Calculated properties

LiMgBN2 (I-4m2), (100) surface, 11.3 Å film
functional: SevenNet-0 (machine-learned potential)
surface energy: 0.61 J/m²

Pd2AuSn4(0001) slab (R-3m, No. 166), film thickness 9.2 Å
functional: r2SCAN+rVV10
work function: 4.19 eV

Ti2RhPtGa2 (P-6m2, No. 187), niobium at the titanium position, 25% Nb doping
functional: r2SCAN
lattice constant a: 4.406 Å
lattice constant c: 5.353 Å
mean distance from the doped site to its 14 nearest neighbours: 2.852 Å
change in volume per atom: 0.924 %

CaMgLa4S6 (P2/m, No. 10)
functional: r2SCAN
density of states within about 0.4 eV of the Fermi level: 0.354 states/eV per atom

BaPtPdAl2 (Cmme, No. 67)
functional: r2SCAN
density of states within about 0.2 eV of the Fermi level: 0.597 states/eV per atom

RbTlS (C2/m), neutral Tl vacancy, 36-atom cell
functional: r2SCAN
calculated widest gap near the Fermi level: 1.746 eV
calculated gap between filled and empty levels: 0.000 eV

Mn2Fe3Ni2 (C2/m, No. 12)
functional: HSE06
remark: not the ground state
calculated band gap: 0.00 eV

CaMg2AsSb (P3m1, No. 156), neutral magnesium self-interstitial, 45-site supercell
functional: TM
net spin moment of the cell: 0.000 μB
largest spin moment on one atom: 0.000 μB

TiAu2Ga (P4/mmm, No. 123), neutral gallium-on-gold antisite, 32-atom supercell, elemental reference states
functional: PBEsol
formation energy: 0.31 eV

Zr2FeSi2 (P4/mbm), (100) surface, 12.3 Å film
functional: HSE06
work function: 3.65 eV

HfPdCu (P4/nmm, No. 129), silver at the palladium position, 1 out of 8
functional: HSE06
density of states within about 0.4 eV of the Fermi level: 0.248 states/eV per atom

Fe2Co5Ni2Pd3 (C2/m, No. 12)
functional: PET-OMat-S (machine-learned potential)
shear modulus (Hill average): 72.01 GPa
Young's modulus (Hill average): 188.3 GPa
highest zone-centre vibration of the computed cell: 250.4 cm⁻¹
energy of mixing from Fe2Co5Ni5 and Fe2Co5Pd5 in the C2/m structure: 7.897 meV/atom
Poisson's ratio (Hill average): 0.307
longitudinal speed of sound in a polycrystal: 5.218 km/s

zincblende ZnTe, palladium at the zinc position, 1 out of 16
functional: LDA
remark: doubtful: the moment doesn't fit the electron count, so bands are partly filled on this k-mesh
net spin moment of the cell: 0.879 μB
largest spin moment on one atom: 0.287 μB

Sr2NbN3 (C2/c), Ta substituting for Nb, 1 in 4
functional: r2SCAN
substitution energy: -0.37 eV

CaAl2O4 (P21/m), K substituting for Ca, 1 in 4
functional: LAK
remark: doubtful: the moment doesn't fit the electron count, so bands are partly filled on this k-mesh
net spin moment of the cell: 0.891 μB
largest spin moment on one atom: 0.105 μB

PbBi2S4 (R-3m, No. 166)
functional: r2SCAN+rVV10
lattice constant a: 4.061 Å
lattice constant c: 38.44 Å